First-principles data

When BaCuSb in P-6m2 is calculated with DFT-PBEsol, the formation energy from the elements is -0.70 eV/atom.
When PbHg2ZnS4 in R3m is calculated with vdW-DF-cx (remark: doubtful: it includes the strain energy of another functional's geometry), the formation energy from the elements is -0.37 eV/atom.
We ran vdW-DF3-opt1 on LiHfRhSi in F-43m and found that its formation energy from the elements is -0.79 eV/atom.
When BaAl2S2Se2 in Cccm is calculated with SCAN (remark: doubtful: it includes the strain energy of another functional's geometry), the formation energy from the elements is -1.63 eV/atom.
When Hf2TiV3In2C2 in Fmmm is calculated with SevenNet-0 (machine-learned potential), the formation energy from the elements is -0.40 eV/atom.
We ran PET-OMat-S (machine-learned potential) on W2InSi3 in P4mm and found that its formation energy from the elements is -0.03 eV/atom.
When Ba3Sr3S2Se4 in C2 is calculated with optB88-vdW, the formation energy from the elements is -2.42 eV/atom.
We ran DFT-r2SCAN on LiAgZnBr4 in I-4 and found that its formation energy from the elements is -1.17 eV/atom.